MACE-MPA-0+D3(BJ) (machine-learned potential) gives In2Ga2Sb3As (Pm) (2 + 2 superlattice) a bulk elastic modulus of 50 GPa.